Compound & Symmetry & Theory & Result \\
\hline
InTi$_2$N MAX phase & - & r2SCAN meta-GGA & degree of current spin polarization (negative when minority-spin dominated) 0.00 %; lowest intraband plasma frequency over all polarization directions 3.22 eV; maximum plasma frequency over all directions 3.38 eV; ρλ product 17.2 10⁻¹⁶ Ω m²; resistivity times electron mean free path along the axis where the product is smallest 15.3 10⁻¹⁶ Ω m²; ρλ along the worst axis 18.3 10⁻¹⁶ Ω m² \\
PdScHo & Pnma, no. 62 & r2SCAN meta-GGA & degree of current spin polarization (negative when minority-spin dominated) 0.00 %; lowest intraband plasma frequency over all polarization directions 1.80 eV; maximum plasma frequency over all directions 2.79 eV; ρλ product 21.9 10⁻¹⁶ Ω m²; resistivity times electron mean free path along the axis where the product is smallest 15.8 10⁻¹⁶ Ω m²; ρλ along the worst axis 31.3 10⁻¹⁶ Ω m² \\
D03 W$_3$Ta & - & r2SCAN meta-GGA & degree of current spin polarization (negative when minority-spin dominated) 0.00 %; lowest intraband plasma frequency over all polarization directions 6.95 eV; maximum plasma frequency over all directions 6.95 eV; ρλ product 9.8 10⁻¹⁶ Ω m²; resistivity times electron mean free path along the axis where the product is smallest 9.8 10⁻¹⁶ Ω m²; ρλ along the worst axis 9.8 10⁻¹⁶ Ω m² \\
BeTaB & C2/m, no. 12 & r2SCAN meta-GGA & degree of current spin polarization (negative when minority-spin dominated) 0.00 %; lowest intraband plasma frequency over all polarization directions 3.08 eV; maximum plasma frequency over all directions 3.15 eV; ρλ product 39.1 10⁻¹⁶ Ω m²; resistivity times electron mean free path along the axis where the product is smallest 38.1 10⁻¹⁶ Ω m²; ρλ along the worst axis 40.2 10⁻¹⁶ Ω m² \\
Nb$_3$HfC$_4$ & P$\bar{3}$m1, no. 164 & r2SCAN meta-GGA & degree of current spin polarization (negative when minority-spin dominated) 0.00 %; lowest intraband plasma frequency over all polarization directions 3.47 eV; maximum plasma frequency over all directions 3.69 eV; ρλ product 14.6 10⁻¹⁶ Ω m²; resistivity times electron mean free path along the axis where the product is smallest 13.1 10⁻¹⁶ Ω m²; ρλ along the worst axis 15.5 10⁻¹⁶ Ω m² \\
Hf$_2$CO & P4/mmm, no. 123 & r2SCAN meta-GGA & degree of current spin polarization (negative when minority-spin dominated) 0.00 %; lowest intraband plasma frequency over all polarization directions 6.89 eV; maximum plasma frequency over all directions 7.58 eV; ρλ product 8.4 10⁻¹⁶ Ω m²; resistivity times electron mean free path along the axis where the product is smallest 7.4 10⁻¹⁶ Ω m²; ρλ along the worst axis 9.0 10⁻¹⁶ Ω m² \\
Ir2Ga3 & Pbcn & r2SCAN meta-GGA & degree of current spin polarization (negative when minority-spin dominated) 0.00 %; lowest intraband plasma frequency over all polarization directions 2.09 eV; maximum plasma frequency over all directions 3.13 eV; ρλ product 28.7 10⁻¹⁶ Ω m²; resistivity times electron mean free path along the axis where the product is smallest 19.6 10⁻¹⁶ Ω m²; ρλ along the worst axis 38.7 10⁻¹⁶ Ω m² \\
CuYCa$_2$ & Cmcm, no. 63 & r2SCAN meta-GGA & degree of current spin polarization (negative when minority-spin dominated) 0.00 %; lowest intraband plasma frequency over all polarization directions 2.83 eV; maximum plasma frequency over all directions 3.68 eV; ρλ product 18.3 10⁻¹⁶ Ω m²; resistivity times electron mean free path along the axis where the product is smallest 15.8 10⁻¹⁶ Ω m²; ρλ along the worst axis 24.0 10⁻¹⁶ Ω m² \\
AlTi$_2$N MAX phase & - & r2SCAN meta-GGA & degree of current spin polarization (negative when minority-spin dominated) 0.00 %; lowest intraband plasma frequency over all polarization directions 3.54 eV; maximum plasma frequency over all directions 4.14 eV; ρλ product 13.8 10⁻¹⁶ Ω m²; resistivity times electron mean free path along the axis where the product is smallest 13.6 10⁻¹⁶ Ω m²; ρλ along the worst axis 14.2 10⁻¹⁶ Ω m² \\
HfWC2 & R-3m & r2SCAN meta-GGA & degree of current spin polarization (negative when minority-spin dominated) 0.00 %; lowest intraband plasma frequency over all polarization directions 4.64 eV; maximum plasma frequency over all directions 5.50 eV; ρλ product 12.2 10⁻¹⁶ Ω m²; resistivity times electron mean free path along the axis where the product is smallest 11.1 10⁻¹⁶ Ω m²; ρλ along the worst axis 15.4 10⁻¹⁶ Ω m² \\
Pt$_5$Si$_3$ & Fmmm, no. 69 & r2SCAN meta-GGA & degree of current spin polarization (negative when minority-spin dominated) 0.00 %; lowest intraband plasma frequency over all polarization directions 5.38 eV; maximum plasma frequency over all directions 6.81 eV; ρλ product 14.0 10⁻¹⁶ Ω m²; resistivity times electron mean free path along the axis where the product is smallest 9.8 10⁻¹⁶ Ω m²; ρλ along the worst axis 18.5 10⁻¹⁶ Ω m² \\
ordered SnSb$_{0.5}$As$_{1.5}$ & I4/mmm, no. 139 & r2SCAN+rVV10 & degree of current spin polarization (negative when minority-spin dominated) 0.00 %; root-mean-square Fermi speed ⟨v_F²⟩^(1/2) 13.33 10⁵ m/s; lowest intraband plasma frequency over all polarization directions 8.52 eV; ρλ product 9.3 10⁻¹⁶ Ω m²; resistivity times electron mean free path along the axis where the product is smallest 9.1 10⁻¹⁶ Ω m²; ρλ along the worst axis 9.6 10⁻¹⁶ Ω m² \\
Sc2OsC2 & Pnma & r2SCAN+rVV10 & degree of current spin polarization (negative when minority-spin dominated) 0.00 %; root-mean-square Fermi speed ⟨v_F²⟩^(1/2) 2.68 10⁵ m/s; lowest intraband plasma frequency over all polarization directions 2.07 eV; ρλ product 20.1 10⁻¹⁶ Ω m²; resistivity times electron mean free path along the axis where the product is smallest 13.3 10⁻¹⁶ Ω m²; ρλ along the worst axis 32.0 10⁻¹⁶ Ω m² \\
Ho6Ni2Ga & Immm & r2SCAN meta-GGA & degree of current spin polarization (negative when minority-spin dominated) 0.00 %; lowest intraband plasma frequency over all polarization directions 1.61 eV; maximum plasma frequency over all directions 2.06 eV; ρλ product 31.0 10⁻¹⁶ Ω m²; resistivity times electron mean free path along the axis where the product is smallest 24.8 10⁻¹⁶ Ω m²; ρλ along the worst axis 39.7 10⁻¹⁶ Ω m² \\
AcBaC$_4$ & C2/m, no. 12 & r2SCAN meta-GGA & degree of current spin polarization (negative when minority-spin dominated) 0.00 %; lowest intraband plasma frequency over all polarization directions 2.73 eV; maximum plasma frequency over all directions 4.04 eV; ρλ product 29.7 10⁻¹⁶ Ω m²; resistivity times electron mean free path along the axis where the product is smallest 24.2 10⁻¹⁶ Ω m²; ρλ along the worst axis 44.3 10⁻¹⁶ Ω m² \\
HfSc$_3$N$_4$ & Pm$\bar{3}$m, no. 221 & r2SCAN meta-GGA & degree of current spin polarization (negative when minority-spin dominated) 0.00 %; lowest intraband plasma frequency over all polarization directions 5.07 eV; maximum plasma frequency over all directions 5.07 eV; ρλ product 17.6 10⁻¹⁶ Ω m²; resistivity times electron mean free path along the axis where the product is smallest 17.6 10⁻¹⁶ Ω m²; ρλ along the worst axis 17.6 10⁻¹⁶ Ω m² \\
Zr$_6$Hf$_4$CsAs$_8$Te$_4$ & P2/m, no. 10 & r2SCAN meta-GGA & degree of current spin polarization (negative when minority-spin dominated) 0.00 %; maximum plasma frequency over all directions 3.70 eV; ρλ product 28.9 10⁻¹⁶ Ω m²; resistivity times electron mean free path along the axis where the product is smallest 19.1 10⁻¹⁶ Ω m²; root-mean-square Fermi speed ⟨v_F²⟩^(1/2) 5.02 10⁵ m/s; ħω_p,a 3.68 eV \\
Al$_2$Ga$_2$Hg & R$\bar{3}$m, no. 166 & r2SCAN+rVV10 & degree of current spin polarization (negative when minority-spin dominated) 0.00 %; root-mean-square Fermi speed ⟨v_F²⟩^(1/2) 12.26 10⁵ m/s; lowest intraband plasma frequency over all polarization directions 7.41 eV; ρλ product 8.3 10⁻¹⁶ Ω m²; resistivity times electron mean free path along the axis where the product is smallest 7.4 10⁻¹⁶ Ω m²; ρλ along the worst axis 11.0 10⁻¹⁶ Ω m² \\
U2Ni2In & P4/mbm & r2SCAN meta-GGA & degree of current spin polarization (negative when minority-spin dominated) 0.00 %; lowest intraband plasma frequency over all polarization directions 1.54 eV; maximum plasma frequency over all directions 1.89 eV; ρλ product 28.4 10⁻¹⁶ Ω m²; resistivity times electron mean free path along the axis where the product is smallest 23.1 10⁻¹⁶ Ω m²; ρλ along the worst axis 32.1 10⁻¹⁶ Ω m² \\
Al3Ge & Pmma & r2SCAN meta-GGA & degree of current spin polarization (negative when minority-spin dominated) 0.00 %; lowest intraband plasma frequency over all polarization directions 4.48 eV; maximum plasma frequency over all directions 7.65 eV; ρλ product 11.1 10⁻¹⁶ Ω m²; resistivity times electron mean free path along the axis where the product is smallest 8.8 10⁻¹⁶ Ω m²; ρλ along the worst axis 21.2 10⁻¹⁶ Ω m² \\
Bi$_3$Zr$_5$S & P6$_3$/mcm, no. 193 & r2SCAN meta-GGA & degree of current spin polarization (negative when minority-spin dominated) 0.00 %; lowest intraband plasma frequency over all polarization directions 2.26 eV; maximum plasma frequency over all directions 3.53 eV; ρλ product 26.2 10⁻¹⁶ Ω m²; resistivity times electron mean free path along the axis where the product is smallest 16.3 10⁻¹⁶ Ω m²; ρλ along the worst axis 37.6 10⁻¹⁶ Ω m² \\
Y$_3$S$_4$ & Pm$\bar{3}$m, no. 221 & r2SCAN meta-GGA & degree of current spin polarization (negative when minority-spin dominated) 0.00 %; lowest intraband plasma frequency over all polarization directions 3.87 eV; maximum plasma frequency over all directions 3.87 eV; ρλ product 27.0 10⁻¹⁶ Ω m²; resistivity times electron mean free path along the axis where the product is smallest 27.0 10⁻¹⁶ Ω m²; ρλ along the worst axis 27.0 10⁻¹⁶ Ω m² \\
Hf$_2$BN & Cmcm, no. 63 & r2SCAN meta-GGA & degree of current spin polarization (negative when minority-spin dominated) 0.00 %; lowest intraband plasma frequency over all polarization directions 3.78 eV; maximum plasma frequency over all directions 4.79 eV; ρλ product 17.5 10⁻¹⁶ Ω m²; resistivity times electron mean free path along the axis where the product is smallest 15.1 10⁻¹⁶ Ω m²; ρλ along the worst axis 21.2 10⁻¹⁶ Ω m² \\
Nd$_2$LiTe$_8$Se$_2$ & P$\bar{4}$m2, no. 115 & r2SCAN meta-GGA & degree of current spin polarization (negative when minority-spin dominated) 0.00 %; lowest intraband plasma frequency over all polarization directions 0.39 eV; maximum plasma frequency over all directions 8.62 eV; ρλ product 14.7 10⁻¹⁶ Ω m²; resistivity times electron mean free path along the axis where the product is smallest 9.8 10⁻¹⁶ Ω m²; root-mean-square Fermi speed ⟨v_F²⟩^(1/2) 13.74 10⁵ m/s \\